Computed values

HISS predicts that a gallium dangling bond back-bonded to three nitrogen atoms near the interface of SiO2 on polar Al0.25Ga0.75N faces (0.6 Å into the Al0.25Ga0.75N from interface 1, the metal face, (0001), of Al0.25Ga0.75N against SiO2, total charge 0, reaction: Ga• + HCl → Ga-Cl + H) (remark: one path at one site in one model; the released atom ends up bonded, not free; an end point may not be fully relaxed; may include a change elsewhere in the stack; more than one step, with one saddle converged; not checked against measurements) has a back-reaction barrier, Eb,rev of 1.06 eV.
r2SCAN+rVV10 predicts that CH4 adsorbed on the clean Ti(0001) surface (molecular adsorption, coverage 0.84 nm⁻²) (remark: the slab's magnetism is unchecked; the slab's magnetism is probably much exaggerated; some Bader basins are ill defined) has a Bader charge on the adsorbate (net, positive for electron loss) of -0.05 e.
transition-state theory on r2SCAN+rVV10 gives the reaction O-H* + WCl5 → O-WCl4* + HCl at a full inhibitor layer of acetylacetone (enol) (bound by Hacac + OH* → C5H7O2* + H2O; 3.6 per nm²), less one molecule per cell, on amorphous Al2O3 with 7.2 OH/nm² (lateral cell area 1.11 nm², under 10 Pa of gas) (remark: not checked against measurements; a product has no bond to the surface, and might desorb; a surface atom is drawn up, over an unknown barrier; from a constrained structure, not a true saddle; one patch of a glass that a learned potential made; the slab has a lower form; the top may be a constrained point on the way into the layer; with estimated vibrations) a log10 of the back-reaction rate constant in s⁻¹ at 400 °C of 3.7.
RPBE//rev-vdW-DF2 gives Rh(Me-amd)(CO)2 adsorbed on Rh(111) (Me-amd: N,N'-dimethylacetamidinate) (remark: the same calculation in rev-vdW-DF2 missed its lab check on binding energies) an adsorption Gibbs free energy ΔG_ads(T, p) at T = 200 °C and p = 10 Pa, harmonic approximation of 0.61 eV, an adsorption Gibbs free energy ΔG_ads(T, p) at T = 300 °C and p = 10 Pa, harmonic approximation of 0.95 eV and an adsorption Gibbs free energy ΔG_ads(T, p) at T = 400 °C and p = 10 Pa, harmonic approximation of 1.28 eV.
r2SCAN+rVV10 gives P21/c Hf0.5Zr0.5O2 co-doped with 12.5% Al and 6.25% Si on the cation sublattice, charge-compensated by vacancies on 3.12% of O sites (zero pressure, one Hf13Zr13Al4Si2O62 SQS) a mean static dielectric constant at fixed strain of 17.5, a lowest principal clamped static permittivity ε^S of 15.4, a middle eigenvalue of the static dielectric tensor at fixed strain of 18.2 and an ε_max^S (static, largest principal value) of 18.8.
LAK on r2SCAN geometries gives an In atom (bonded to 6 O; 3.77 Å from the defect) at an O vacancy holding one H (charge +1; as H on metal; the missing O was bonded to 1 In and 3 Ga; nearest metals Ga at 1.6 Å, Ga at 2.3 Å, In at 2.4 Å, Ga at 2.5 Å and Ga at 3.1 Å) in amorphous phase of In-Ga-Zn-O with 1:3:2 cation stoichiometry (remark: such values missed their lab check, which had only other elements; a learned potential made the glass) a ¹¹⁵In NQCC (C_Q) of 150 MHz.
RPBE-D3//r2SCAN+rVV10 predicts that SiF4 on the 2×1 reconstructed Ge(100) surface terminated by one Cl per dimer atom (molecular adsorption, coverage 0.78 nm⁻²) (remark: not checked against measurements) has an adsorption energy (negative if bound) of -0.07 eV.
rev-vdW-DF2//r2SCAN+rVV10 predicts that the reaction Hthd → thd* + H* (by O-H scission; Hthd = 2,2,6,6-tetramethyl-3,5-heptanedione (enol)) on bare tungsten(110) (1.48 nm² supercell) (remark: not checked against measurements) has an adsorbed-product state energy with respect to the isolated reactants (with annealing of the surface) of -3.99 eV.